Simulation summary

Task: estimate the r²SCAN+rVV10 result for XeF2/GaN(10-10), clean surface (non-dissociative adsorption, θ = 1.01 nm⁻²) (remark: at best metastable, as a reacted form is lower in r2SCAN+rVV10).
Answer: shortest F(adsorbate)-Ga(surface) bond length 1.95 Å and largest Δr(Xe–F) upon adsorption 0.215 Å